formula  symmetry  system  measured  theory  work function [eV]
Y2NiRh(111) surface  Fm-3m  no spin  -  DFT-PBEsol  3.10
niobium(III) nitride(01-18) surface  R-3m  -  NbN (phase not stated): work function 3.92 eV  DFT-PBEsol  3.38
Pd7Zn8(110) surface  Immm  -  -  DFT-r2SCAN  4.72
HfZr  R-3m  (0001) surface  -  r2SCAN+D4  4.40